Calculated properties

At the HSE level, monoclinic Ni2Ge3O8 (C2/m, no. 12) shows a theoretical electronic band gap of 4.24 eV.